DFT results

Formula, Symmetry, System, Functional, DOS near EF (about ±0.4 eV) [states/eV per atom]
FeSc₂Si₂, "C2/m, monoclinic", "aluminum at the silicon position (3-fold site), 1 in 12", DFT (PBEsol), 0.685